Calculated properties

With PBEsol, we obtain for Cu2YGeSi (I4mm) a theoretical density of 6.671 g/cm^3, an average distance from each atom to its closest neighbor of 2.491 Å, a cell parameter a of 3.966 Å, a lattice constant c of 10.02 Å and an avg. NN distance at the Cu site (4 neighbors) of 2.379 Å.
With r2SCAN, we obtain for Al3Co2Si (Pn-3m) a theoretical density of 4.462 g/cm^3, an average distance from each atom to its closest neighbor of 2.394 Å, a cell parameter a of 5.528 Å, an average distance from Si to its 4 nearest neighbors of 2.394 Å and an average distance from Al to its 4 nearest neighbors of 2.394 Å.
Calculations on Al3NiCo2 (P4/mmm) with r2SCAN yield a theoretical density of 6.238 g/cm^3, an average distance from each atom to its closest neighbor of 2.452 Å, a cell parameter a of 2.829 Å, a lattice constant c of 8.565 Å and an avg. NN distance at the Ni site (8 neighbors) of 2.469 Å.
With r2SCAN, we obtain for Hf2YB6 (P6/mmm) a theoretical density of 8.918 g/cm^3, an average distance from each atom to its closest neighbor of 2.049 Å, a cell parameter a of 5.526 Å, a lattice constant c of 3.596 Å and an avg. NN distance at the Y site (12 neighbors) of 2.594 Å.
Calculations on Bi2SO6 (Ccce) with r2SCAN yield a theoretical density of 7.571 g/cm^3, an average distance from each atom to its closest neighbor of 1.852 Å, a cell parameter a of 5.750 Å, a cell length b of 14.44 Å, a lattice constant c of 5.771 Å and an average distance from S to its 4 nearest neighbors of 1.483 Å.
With r2SCAN+rVV10, we obtain for CoGe2I6 (C2/m) a theoretical density of 5.223 g/cm^3, an average distance from each atom to its closest neighbor of 2.879 Å, a cell parameter a of 15.48 Å, a cell length b of 4.146 Å, a lattice constant c of 9.965 Å and a conventional-cell β of 106.3 °.
With r2SCAN, we obtain for Ga2AlInAsSb3 (Pm) a theoretical density of 5.175 g/cm^3, an average distance from each atom to its closest neighbor of 2.592 Å, a cell parameter a of 7.516 Å, a cell length b of 4.335 Å, a lattice constant c of 7.538 Å and a conventional-cell β of 109.5 °.
Calculations on NbCu (Pmmn) with r2SCAN yield a theoretical density of 8.592 g/cm^3, an average distance from each atom to its closest neighbor of 2.648 Å, a cell parameter a of 2.951 Å, a cell length b of 3.554 Å, a lattice constant c of 5.767 Å and an avg. NN distance at the Nb site (12 neighbors) of 2.826 Å.
With r2SCAN, we obtain for TiTe2 (Pbcn) a theoretical density of 6.074 g/cm^3, an average distance from each atom to its closest neighbor of 2.704 Å, a cell parameter a of 6.161 Å, a cell length b of 7.979 Å, a lattice constant c of 6.742 Å and an average distance from Ti to its 6 nearest neighbors of 2.766 Å. In experiments on TiTe2 (P-3m1), the density is 6.24 g/cm³.
Calculations on GaInMn6C2 (Fm-3m) (uniaxial [001] strain of -2%) with r2SCAN yield a theoretical density of 6.935 g/cm^3, an average distance from each atom to its closest neighbor of 2.162 Å, a shortest C–neighbor distance in the first coordination shell of 1.972 Å, a longest center-to-vertex distance in the C coordination polyhedron of 2.021 Å and a mean transverse normal strain of 0.419 %.
With HSE06, we obtain for Mg2SiGeAs4 (I-4) a theoretical density of 3.873 g/cm^3, an average distance from each atom to its closest neighbor of 2.433 Å, a cell parameter a of 5.943 Å, a lattice constant c of 10.90 Å, an average distance from Si to its 4 nearest neighbors of 2.358 Å and an average distance from Ge to its 4 nearest neighbors of 2.438 Å.
Calculations on La2C2N4IBr (Pm) with r2SCAN yield a theoretical density of 5.226 g/cm^3, an average distance from each atom to its closest neighbor of 1.904 Å, a cell parameter a of 5.441 Å, a cell length b of 4.140 Å, a lattice constant c of 8.071 Å and a conventional-cell β of 99.23 °.
Calculations on CaO (P42/mnm) with HSE06 yield a theoretical density of 2.531 g/cm^3, an average distance from each atom to its closest neighbor of 2.240 Å, a cell parameter a of 6.242 Å, a lattice constant c of 3.778 Å and an avg. NN distance at the Ca site (4 neighbors) of 2.255 Å. When CaO (Fm-3m) is measured, the density is 3.32 g/cm³ (theoretical density).
With r2SCAN, we obtain for BaMg2Cu2 (I4/mmm) a theoretical density of 4.406 g/cm^3, an average distance from each atom to its closest neighbor of 2.847 Å, a cell parameter a of 4.402 Å, a lattice constant c of 12.18 Å and an avg. NN distance at the Cu site (5 neighbors) of 2.765 Å.
Calculations on ScNaFr2Br2Cl4 (I4/mmm) with r2SCAN yield a theoretical density of 4.292 g/cm^3, an average distance from each atom to its closest neighbor of 2.818 Å, a cell parameter a of 7.533 Å, a lattice constant c of 11.12 Å and an avg. NN distance at the Na site (6 neighbors) of 2.851 Å.
With r2SCAN+D3(BJ), we obtain for SiTe2 (Ibam) (at 6 GPa) a theoretical density of 5.885 g/cm^3, an average distance from each atom to its closest neighbor of 2.512 Å and an avg. NN distance at the Te site (2 neighbors) of 2.512 Å. Measurements on SiTe2 (phase not stated) at ambient pressure find a density of 4.39 g/cm³.